Simulation summary

NaVSe2 (R-3m); GGA-PBEsol; density: 4.754 g/cm³; mean distance to the nearest neighbour: 2.649 Å; lattice constant a: 3.708 Å; lattice constant c: 20.41 Å; mean distance from the V site to its 6 nearest neighbours: 2.553 Å; vs observed: density 4.63 g/cm³ (type II, NaCrS2 type, 300 K, X-ray density, X-ray diffraction), a = 3.735, c = 20.639 Å (type II, NaCrS2 type, 300 K, X-ray diffraction)
AlMg3 (Pm-3m); GGA-PBEsol; density: 2.008 g/cm³; mean distance to the nearest neighbour: 3.079 Å; lattice constant a: 4.355 Å; mean distance from the Al site to its 12 nearest neighbours: 3.079 Å
V2WHfO8 (Cmmm), AFM stacking of FM (110) layers; GGA-PBE; density: 7.288 g/cm³; mean distance to the nearest neighbour: 1.972 Å
CuGeSSe (Pmn21); rev-vdW-DF2; density: 4.827 g/cm³; mean distance to the nearest neighbour: 2.327 Å; lattice constant a: 3.821 Å; lattice constant b: 9.579 Å; lattice constant c: 4.647 Å; mean distance from the Cu site to its 3 nearest neighbours: 2.236 Å